Calculated properties

## a free-standing (001) film of 6 cation layers cut from polar orthorhombic (Pca21) ZrO2, polar axis c, 1×2 cell, with 2 × (OH⁻ added on the positive face and H⁺ added on the negative face), doped with 1 Hf for Zr per 53 Å² cell, dopants in the outermost cation layer at the polarization's positive face
r²SCAN on r²SCAN+rVV10 geometries results
remark: not checked against measurements
solution energy (taking up monoclinic HfO2 and giving off monoclinic ZrO2): 0.021 eV per Hf